Calculated properties

When a neutral Se-on-S antisite (site 2 of 2) in a sheet of Sb2SSeTe (cell size N_atoms = 20) is calculated with DFT (LDA), the EA is 4.87 eV.

We ran hybrid DFT (HSE06) on a (11-20) slab of lutetium oxyselenide [P-3m1] (d_slab = 7.4 Å) and found that its EA is 2.14 eV.

We ran r2SCAN+D3(BJ)-ATM on a (110) slab of RhAsS [P2_13] (d_slab = 4.1 Å) and found that its EA is 5.01 eV.

We ran DFT (r2SCAN) on a (10-10) slab of Zn6Se5Te [P31m] (d_slab = 6.0 Å) and found that its EA is 3.27 eV.

When the (10-10) surface of Ra2SrPo3 [P-3m1] (17.4 Å film) is calculated with HISS, the EA is 3.26 eV.

When a two-dimensional structure of PbAt2 [R-3m] (thickness 1 layer) is calculated with HLE17, the EA is 4.50 eV.

When a (010) slab of BaScAuS3 [P2_1/m] (d_slab = 7.8 Å) is calculated with DFT (LDA), the EA is 3.61 eV.

When a (100)-oriented film of Pb2SnS3 (t_film ≈ 8 Å, surface ∥ parent {110}_cubic, outermost Pb → Hg) is calculated with vdW-DF3-opt1, the EA is 4.94 eV.

We ran OFR2 on a (11-20) slab of MgZn2O3 [P-3m1] (d_slab = 7.5 Å) and found that its EA is 4.26 eV.

When a (001) slab of ScSeS [C2/m] (d_slab = 15.1 Å) is calculated with DFT (r2SCAN), the EA is 4.32 eV.

We ran hybrid DFT (HSE06) on a (11-20) slab of NaHgF3 [R3c] (d_slab = 8.8 Å) and found that its EA is 4.36 eV.

When a two-dimensional structure of BiSbSeTe2 is calculated with r2SCAN-L (remark: doubtful), the EA is 4.37 eV.

When a (110) slab of Sc3MoN4 [P2/c] (d_slab = 7.9 Å) is calculated with r2SCAN+SOC, the EA is 2.47 eV.

When a (100) slab of ZrTi2GeO8 [Cmm2] (d_slab = 9.7 Å) is calculated with WC, the EA is 6.08 eV.

When a sheet of ZnB2C8N8 is calculated with hybrid DFT (HSE06), the EA is 3.91 eV.

When a (11-20) slab of SrCaAg2As2 [P-3m1] (d_slab = 11.1 Å) is calculated with r2SCAN+rVV10, the EA is 3.63 eV.

When the (001) surface of EuH2 [Pnma] (10.4 Å film) is calculated with PBEsol+SOC, the EA is 2.10 eV.

We ran hybrid DFT (HSE06) on a two-dimensional structure of BiSb2GaSe6 [Cm] (2L) (remark: doubtful) and found that its EA is 4.91 eV.

When a (100) slab of NaCa3Bi2H [Immm] (d_slab = 9.2 Å) is calculated with DFT-PBEsol, the EA is 2.68 eV.

When the (100) surface of BeZn3S4 [I-42m] (5.2 Å film) is calculated with DFT (LDA), the EA is 5.42 eV.

When the (010) surface of LaBiO2Se [P21/m] (6.1 Å film) is calculated with PBEsol+D3, the EA is 2.14 eV.

We ran r2SCAN+D3(BJ) on a (100) slab of K2PdS2 [Immm] (d_slab = 10.8 Å) and found that its EA is 2.54 eV.

We ran DFT (LDA) on a (10-10) slab of cesium hexafluoroplatinate(IV) [P-3m1] (d_slab = 10.7 Å) and found that its EA is 3.05 eV.

When a (010) slab of Mg2Pb2Se3Te [P1] (d_slab = 8.3 Å) is calculated with MS1, the EA is 3.34 eV.

When the (010) surface of MgZn4Se4Te [Imm2] (6.1 Å film) is calculated with HSE12, the EA is 3.24 eV.

We ran DFT (r2SCAN) on a (110)-oriented film of Cd2ZnSe3 (approximately 8 Å in thickness, {21-30}-oriented in the parent hexagonal frame, sulfur in place of the outermost selenium) and found that its EA is 3.95 eV.

When a (11-20) slab of Hf2ZrSiC4 [P3m1] (d_slab = 8.7 Å) is calculated with hybrid DFT (HSE06), the EA is 2.36 eV.

We ran hybrid DFT (HSE06) on a (11-20) slab of BaAgP [P6_3/mmc] (d_slab = 8.9 Å) and found that its EA is 2.40 eV.

When the (11-20) surface of CaZrP2 [R3m] (3.8 Å film) is calculated with DFT (r2SCAN), the EA is 3.64 eV.

We ran vdW-DF3-opt1 on the (100) surface of In3GaAlSb5 [Imm2] (9.0 Å film) and found that its EA is 4.22 eV.

When a two-dimensional structure of CaMnCl4 [P2/m] (2L) is calculated with DFT (LDA), the EA is 4.64 eV.

We ran r2SCAN+D3(BJ) on a sheet of SnGeBi4Te8 [Cm] (1 layer) (remark: doubtful) and found that its EA is 4.83 eV.